DFT results

Calculations on monoclinic BaCuF₇In in C2/c with r²SCAN yield a ρ_calc of 5.23 g/cm^3, a formation energy with respect to competing phases of 9 meV/atom and an energy of cohesion of 4.38 eV/atom.

Calculations on SrCa3Si2 in P21/m with r²SCAN yield a ρ_calc of 2.53 g/cm^3, a formation energy with respect to competing phases of 4 meV/atom and an energy of cohesion of 3.44 eV/atom.